Computed values

Formula & Symmetry & Case & Method & Remark & Result \\
\hline
NH$_3$ on the methylcyclopentadienyl-modified Ir(111) slab (initial MeCp surface density 1.9 per nm²) & - & in-plane cell area 1.61 nm² & rev-vdW-DF2 & this method missed its lab check on clean surfaces; the clean surface's cell may differ in width & shift in adsorption energy vs. the clean surface (positive if weaker) 0.49 eV \\
Cl on O's site in amorphous In-Ga-Zn oxide (In:Ga:Zn = 2:2:1) & - & at an O site originally bonded to Ga at 1.82 Å, Ga at 1.86 Å, Zn at 1.95 Å & HISS & a learned potential made the glass; not checked against measurements; one site in one model; includes a lasting rearrangement of the glass & charge-state transition level (+/-) under the CBM -0.15 eV \\
diamond cubic Si & Fd-3m & Se on Si's site next to interstitial H, net spin 0 μB at charge +1 and 1 μB at charge 0 & HSE06 & depends on the cell's size & charge-state transition level (+/0) referenced to the VBM 1.11 eV; charge-state transition level (+/0) under the CBM 0.03 eV \\
As-terminated In$_{0.5}$Ga$_{0.5}$As(001)/Al$_2$O$_3$ heterostructure & - & Ga atom (bonded to 4 As at 2.49 to 2.83 Å; 2.5 Å from the defect's centre; 2.5 Å into the In0.5Ga0.5As from the interface) at an As dangling bond (backed by one As, one Ga and one In) (charge -1; 1.0 Å into the In0.5Ga0.5As from the interface) in a stack & HSE06 & one small model of the interface; the alloy is an ordered stand-in & ground-state IAO charge of Ga 0.12 e \\
(101) surface of α-cristobalite SiO$_2$ with 4.9 Q³ silanols/nm² & - & band of the bend of OH bonded to Hf and Si (the lower in wavenumber of 2 such; one mode per cell) at the reacting site before the step Hf-O-H* + SiCl4 → Hf-O-SiCl3* + HCl (earlier: HfCl4 binds at O-H and loses Cl as HCl, then H2O replaces the grafted group's Cl with OH, releasing HCl (three times)), in-plane cell area of 1.6 nm² & PBEsol & not checked against measurements; less sure, as it couples to atoms that were held & IR intensity per cell from the dynamic dipole normal to the surface 24 km/mol \\
zinc-blende GeSi & F-43m & Hf on Ge's site, ordered model, neutral, Hf relaxed off the site, 1e20 defects/cm³ & PBEsol (partly with r²SCAN force constants) + T-matrix and Boltzmann transport & the same calculation in r2SCAN missed its lab check; from a small supercell, whose images affect the defect strongly; the real, disordered material conducts heat much less well & κ$_L$ (300 K, defect mass perturbation only) 47.9 W/m·K; phonon thermal conductivity at room temperature with defect-induced force-constant changes but no mass difference 38.3 W/m·K \\
the aqueous oxidation of the In-P bond of InCl2(H2O)-PH2 (a cluster model of InP) by H2O2 & - & 3 further explicit waters, etchant at 1 mol/L, multistep oxidation & PBE0-D3(BJ)/SMD//B3LYP-D4 & this method missed its lab check; the metal has fewer neighbors than in many solids, so may react far more easily than its film; the metal may hold too few waters; ωB97M-V's barriers on metals are below measured ones & overall free-energy barrier ΔG‡ (25 °C, largest climb from the reactants or any earlier minimum) 104.7 kJ/mol; lg(k/s⁻¹) per bond from Eyring theory at 25 °C and c(etchant) = 1 mol/L -5.5 \\
breakdown of Ru(CH$_3$)(CO)$_2$ already adsorbed on ruthenium (0001) into Ru(CH$_3$)(CO)* and CO* & - & - & r²SCAN+rVV10//rev-vdW-DF2 & the same calculation in rev-vdW-DF2 missed its lab check & E$_{TS}$ − E$_{IS}$, with the adsorbed reactant as initial state 0.29 eV \\
gas-phase ion-pair formation e⁻ + GeH2(SMe2) → GeH(SMe2)⁺ + H⁻ + e⁻ & - & - & B2GP-PLYP-D3(BJ)//ωB97X-D3(BJ) & not checked against measurements & thermodynamic threshold energy at 0 K 8.57 eV \\
ZnO & - & defect pair of an O-site vacancy and Cu incorporated on the Zn sublattice, lowest-energy configuration for each charge state & DD-r²SCAN & not checked against measurements & lowest principal value of the elastic dipole tensor for q = +2, E$_F$ = E$_{VBM}$ (positive = expansive) 8.6 eV; elastic dipole P$_{mid}$ (intermediate eigenvalue, positive for outward expansion of the crystal), charge +2, E$_F$ = VBM 14.1 eV; largest elastic dipole eigenvalue at charge +2, Fermi energy at the valence-band maximum (positive if the lattice expands) 15.9 eV \\
SiC & P6$_3$mc & aluminum substituting for silicon at a double Shockley-type stacking fault on (0001), (6,2) in Zhdanov notation,, 4H crystal, Zhdanov numbers ordered toward the Si face, Q = -1, vs. the same defect on a hexagonal bulk site on the energetically favored side of the polar fault & HSE06 on r²SCAN geometries (VASP) & not checked against measurements; uncertain by about 0.01 eV from the potential step across the fault & site energy at 0.9 Å from the fault center toward the anion face (cubic stacking) 0.214 eV; E$_{seg}$ (cubic stacking, 1.6 Å from the fault midplane toward the cation face) 0.147 eV; E$_{seg}$ (cubic stacking, 4.1 Å from the fault midplane toward the cation face) 0.072 eV \\
TiN(100) (clean surface) & - & WCl5 adsorbed on a full inhibitor layer of aniline (bound by aniline → C6H6N* + ½ H2; 4.5 per nm²), at a gas pressure of 10 Pa, in a 1.78 nm² simulation cell & transition-state theory on rev-vdW-DF2//r²SCAN+rVV10 & not checked against measurements; its electronic state is in doubt; the adsorbed precursor is ionized, so this holds only at about one per cell; with estimated vibrations & log10 θ$_{mol}$,eq (fractional, non-reactive) at 400 °C -8.9 \\